1. Bi1 Cu1 Pt1 S3 (P2<sub>1</sub>2<sub>1</sub>2<sub>1</sub>): r2SCAN+D3(BJ)-ATM+SOC theoretical smallest direct gap 0.591 eV
2. Mo2 N4 Nb1 Ti1 (P-6m2): GGA-PBEsol bulk modulus 344 GPa
3. Ca2Ag2CoO2S2 (I4/mmm): GGA-PBEsol spin polarisation near the Fermi level -73.54 %
4. N7 Nb3 Ti4 (C2/m): HISS density of states within about 0.4 eV of the Fermi level 0.272 states/eV per atom
5. Pt1 Y5 Zn4 (P4/mmm): HSE (remark: doubtful: it includes the strain energy of another functional's geometry) energy of formation -0.60 eV/atom
6. Y2RhPd (P4/mmm): r²SCAN density of states within about 0.4 eV of the Fermi level 0.536 states/eV per atom
7. (101) Al2 Ba1 Ge2 surface (I4/mmm), 16.1 Å film: r²SCAN work function 4.07 eV
8. Y2CdGe2 (P4/mbm), Ga substituting for Ge, 1 in 12: r2SCAN+SOC (remark: doubtful: it includes the strain energy of another functional's geometry) substitution energy 0.29 eV
9. Hf6InSb (Pm-3), Sn substituting for Sb, 1 in 4: AM05 (remark: doubtful: it includes the strain energy of another functional's geometry) substitution energy 0.15 eV
10. Ge2 Nb1 (P3<sub>2</sub>12), Bi<sub>Ge</sub>, 1 in 18: TM density of states within about 0.4 eV of the Fermi level 0.366 states/eV per atom
11. Mo<sub>2</sub>GaC MAX phase, Ru<sub>Mo</sub>, 1 in 16: r2SCAN-L (remark: doubtful: it includes the strain energy of another functional's geometry) substitution energy 0.68 eV
12. Hf2 S9 Se1 Sn3 (Cm), two-dimensional crystal, 1 layer: TASK theoretical band gap 1.79 eV